{"formula": "In5Mg4Sc", "sg": "#123", "xc": "DFT (r2SCAN)", "cell volume per atom [A^3/atom]": 22.6}